Calculated properties

Calculations on a free-standing (011) slab of polar orthorhombic (Pca21) Hf0.5Zr0.5O2 with 8 cation layers (polar axis c, Hf and Zr in alternate planes, with 2 × (F⁻ added on the positive face and O replaced by F on the negative face) per 37 Å² cell) with r2SCAN+rVV10 (remark: not checked against measurements; it may have no barrier to the lower form; only metastable) yield an average cation Bader charge in cation layer 1 (counted from the positive polar surface) of 2.64 e, an average cation Bader charge in cation layer 2 (counted from the positive polar surface) of 2.68 e, an average cation Bader charge in cation layer 3 (counted from the positive polar surface) of 2.66 e, an average cation Bader charge in cation layer 4 (counted from the positive polar surface) of 2.67 e, an average cation Bader charge in cation layer 5 (counted from the positive polar surface) of 2.67 e and an average cation Bader charge in cation layer 6 (counted from the positive polar surface) of 2.66 e. With r2SCAN+rVV10, we obtain for a free-standing (101) slab of polar orthorhombic (Pca21) ZrO2 with 8 cation layers (polar axis c, with 1 × (O added as a peroxide) on each face per 37 Å² cell) (remark: not checked against measurements; it may have no barrier to the lower form; only metastable) an average cation Bader charge in cation layer 1 (counted from the positive polar surface) of 2.60 e, an average cation Bader charge in cation layer 2 (counted from the positive polar surface) of 2.67 e, an average cation Bader charge in cation layer 3 (counted from the positive polar surface) of 2.68 e, an average cation Bader charge in cation layer 4 (counted from the positive polar surface) of 2.68 e, an average cation Bader charge in cation layer 5 (counted from the positive polar surface) of 2.68 e and an average cation Bader charge in cation layer 6 (counted from the positive polar surface) of 2.69 e.